DFT results

Q: What does B2GP-PLYP-D3(BJ)//ωB97X-D3(BJ) give for the gas-phase ion-pair formation e⁻ + iPrCpH → C7H9⁺ (SMILES C[CH]C1=CC=CC1) + CH3⁻ + e⁻ (parent molecule: 1-isopropylcyclopentadiene) (remark: not checked against measurements)?
A: The reaction threshold energy from thermochemistry at 0 K is 9.30 eV.

Task: estimate the DFT (LDA) result for wurtzite Al0.67Sc0.33N with Zn on 12.5% of the cation sites and compensating vacancies on 4.17% of the N sites (stress-free, one quasi-random Al26Sc16Zn6N46 cell, single domain) (remark: the same calculation in r2SCAN+rVV10 missed its lab check).
Answer: 33 component of the piezoelectric strain tensor d 34.2 pm/V, 31 component of the piezoelectric strain tensor d -12.0 pm/V, 15 component of the piezoelectric strain tensor d -2.8 pm/V and thin-film piezoelectric coefficient d33,f along c, substrate-clamped 16.40 pm/V

Q: What does HSE06 on r2SCAN+rVV10 geometries give for two-layer HfSe2 with antiparallel alignment and atomic planes ordered AbC AcB from bottom to top (ε_biaxial = -2%, registry given bottom first, anions in caps) (remark: not checked against measurements)?
A: The theoretical bandgap is 0.91 eV.

Q: What does RPBE//rev-vdW-DF2 give for the reaction CCHCHCHCHC* + O* → CCHCHCHCC* + OH* on Ir(111) (remark: not checked against measurements)?
A: The reaction energy with each species adsorbed separately is 0.32 eV.